Computed values

Task: estimate the HSE06@PBE result for AlGaAs<sub>2</sub>(010) surface (Cm) (7.9 Å thick layer).
Answer: ionisation energy 5.7 eV

Task: estimate the rVV10 result for omega-phase Zr(0001) surface (5.2 Å thick layer).
Answer: density of electronic states g(E) within roughly 0.2 eV on either side of the Fermi level 1.582 states/eV per atom

Q: What does vdW-DF-cx give for the (101) surface of Zr4CuHg (P4/mmm) (6.2 Å film)?
A: The WF is 2.8 eV.

Task: estimate the DFT-PBEsol result for a (110) film of AlAs (about 8 Å thick, with Sb for the outermost As).
Answer: ionisation energy 4.7 eV

Task: estimate the DFT (LDA) result for neutral aluminum on the gallium site (AlGa) in GaAlO<sub>3</sub> (R-3) (40-atom supercell, referenced to the pure elements) (remark: doubtful: it includes the strain energy of another functional's geometry).
Answer: energy of formation -2.9 eV

Task: estimate the HSEsol result for InVC<sub>2</sub>(11-20) surface (R3m) (6.8 Å thick layer).
Answer: computed bandgap 0.9 eV

Q: What does PW91 give for oxygen-site nitrogen (NO) (site 2 of 2) in SiO<sub>2</sub> (P6<sub>3</sub>22) (1 in every 24 substituted)?
A: The net magnetic moment of the simulation cell (spin only) is 1 μ_B and the maximum local spin moment is 0.508 μ_B.

Q: What does rigid-ion Morse (force field) give for GeSnO<sub>4</sub>(010) surface (Cmmm) (13.1 Å thick layer)?
A: The surface energy γ is 1.9 J/m^2.

Task: estimate the DFT-PBE result for TiNiGe2 (Pmn21).
Answer: unit-cell parameter a 3.914 Å, length of lattice vector b 5.906 Å, lattice parameter c 5.201 Å, density ρ 6.955 g/cc, average distance from each atom to its closest neighbor 2.473 Å and separation of the closest pair of atoms 2.433 Å

Task: estimate the DFT (r2SCAN) result for Ge<sub>3</sub>Si (Cm).
Answer: Si–neighbour distance averaged over the 4 closest atoms 2.411 Å

Q: What does BLYP give for VNbC<sub>2</sub>(10-10) surface (R-3m) (5.3 Å thick layer)?
A: The WF is 3.7 eV.

Task: estimate the DFT-PBE result for CdZnS<sub>2</sub>(11-20) surface (P3m1) (7.9 Å thick layer).
Answer: ionisation energy 6.1 eV

Task: estimate the DFT-PBEsol result for rock salt ZrN(001) surface (Fm-3m) (6.8 Å thick layer).
Answer: surface energy γ 1.6 J/m^2

Task: estimate the HSE06@PBE result for the (010) surface of MgPbS2 (Pmmn) (8.5 Å film).
Answer: computed bandgap 1.9 eV

Q: What does DFT-PBEsol give for wurtzite ZnS(11-20) surface (P6<sub>3</sub>mc) (11.3 Å thick layer)?
A: The computed bandgap is 2.6 eV.
As measured, bulk ZnS (2H, P63mc) has a band gap of 3.91 eV (2 K, gap at Gamma).

Q: What does DFT (r2SCAN) give for AlN(110) surface (F-43m) (9.3 Å thick layer) (remark: doubtful: it includes the strain energy of another functional's geometry)?
A: The surface energy γ is 2.5 J/m^2.

Q: What does DFT (LDA) give for a neutral molybdenum-site vacancy (VMo) in MoTaS<sub>4</sub> (P-6m2) (24-atom supercell, referenced to the pure elements) (remark: doubtful: it includes the strain energy of another functional's geometry)?
A: The energy of formation is 6.9 eV.

Task: estimate the rev-vdW-DF2 result for a neutral selenium-site vacancy (VSe) (next to 3 Mo) in WMoSe<sub>4</sub> (P-6m2) (24-atom supercell, referenced to the pure elements).
Answer: energy of formation 3.0 eV

Task: estimate the DFT (LDA) result for the (100) surface of orthorhombic NiGe (Pnma) (10.5 Å film).
Answer: surface energy γ 2.2 J/m^2

Task: estimate the DFT-PBE result for Al<sub>3</sub>Ga<sub>5</sub>Te<sub>2</sub>Se<sub>2</sub>S<sub>4</sub> (P1).
Answer: volume 27 Å³/atom

Task: estimate the rev-vdW-DF2 result for Ba substituting for Sr in cubic Laves phase SrPd2 (Fd-3m) (12.5% Ba).
Answer: density of electronic states g(E) within roughly 0.4 eV on either side of the Fermi level 0.425 states/eV per atom

Task: estimate the DFT (LDA) result for MgZnSe<sub>2</sub> (R3m).
Answer: direction-averaged hole mass m<sub>h</sub> (harmonic mean) 0.270 m_e

Task: estimate the PBE+D3(BJ) result for CdZn<sub>3</sub>O<sub>4</sub>(11-20) surface (P3m1) (4.9 Å thick layer).
Answer: electron affinity 4.5 eV

Task: estimate the DFT (r2SCAN) result for Ga2S2Te (I41md).
Answer: unit-cell parameter a 7.140 Å and lattice parameter c 10.23 Å